Calculated properties

Compound  Symmetry  Case  Theory  Remark  Magnetic moment [μ_B/atom]  experimental value
NiSi  -  slab cut parallel to the (001) plane, about 9 Å thick, with Fe for the outermost Ni  DFT-PBEsol  -  0.1  -
orthorhombic FeMoAs2  #31  (100) surface, 10.0 Å film  DFT-PBE  -  0.6  -
CoCu2  -  (001) film, about 11 Å thick, with Ag for the outermost Cu  DFT-r2SCAN  -  0.6  -
tetragonal CoRh  #123  (110) surface, 7.5 Å film  DFT-PBE  -  1.0  -
hexagonal GdNi5  #191  -  DFT-r2SCAN  -  1.5  saturation moment per atom = 1.02 μB (CaCu5 type, 1.4 K)
orthorhombic ordered Zr0.5Ti0.5FeH  #38  (010) surface, 9.0 Å film  DFT-PBE  -  0.2  -
Mn2As  -  slab cut parallel to the (100) plane, about 7 Å thick  DFT-PBE  -  1.7  -
zincblende GdO  -  -  DFT-PBE  not the ground state  3.8  -
CoPt2Ni3  C2/m  -  DFT-PBE  -  0.8  -
cubic GdB12  #225  -  DFT-PBEsol  -  0.5  -
CrTiN2  P4/mmm  (110) surface, 6.2 Å film  DFT-PBEsol  -  0.7  -
tetragonal HfCoNiSi2  #119  -  RPBE  -  0.2  -
monoclinic CoFe  #11  (010) surface, 11.8 Å film  DFT (LDA)  -  2.2  -
trigonal MnCl3  #153  ultrathin sheet, 2 layers  r²SCAN+rVV10  not the ground state  1.0  -
monoclinic Mg2MnB6  #12  (001) surface, 18.6 Å film  DFT-PBE  -  0.3  -
ThCo2As2  P4/nmm  -  DFT-PBEsol  -  0.1  -
cubic ZnCuAl4O8  #216  -  optB86b-vdW  -  0.1  -
MnNi2Si  -  slab cut parallel to the (110) plane, about 8 Å thick, with V for the outermost Mn  DFT-PBE  -  0.7  -
CoCu  C2/m  (100) surface, 12.3 Å film  DFT-PBE  -  0.8  -
LiMgPdSn-type VFeCoAl  -  -  DFT-r2SCAN  -  0.2  -
tetragonal Mn2PdNi  #123  -  DFT-PBEsol  -  2.2  -
full-Heusler Ni2MnSn  -  (110) surface, 8.6 Å film  DFT-PBE  -  1.1  -
VCrCl6  R3  sheet, 2 layers  DFT-PBE  -  0.6  -
tetragonal MnCo  #123  -  DFT-PBEsol  -  0.4  -
tetragonal LaMn2Ge2  #139  (101) surface, 7.6 Å film  DFT-PBE  -  1.0  -
GeCrTe3  R-3  sheet, 1 layer  WC  -  0.6  -
VSi2  -  slab cut parallel to the (0001) plane, about 8 Å thick  revPBE  -  0.2  -
trigonal CdMnTe2  #164  (10-10) surface, 11.0 Å film  DFT-PBEsol  not the ground state  1.2  -
monoclinic Ru2CoCuAl2  #10  -  LAK  -  0.4  -
BiMnO3  R3c  -  DFT-PBEsol  -  0.8  BiMnO3 (phase not stated): saturation moment per atom = 0.72 μB (bulk, low temperature, per perovskite unit cell)
monoclinic NaNiO2  -  (100) surface, 10.1 Å film  DFT-HSE06  -  0.2  -
monoclinic Ti2CrN3  #12  -  DFT-PBE  -  0.3  -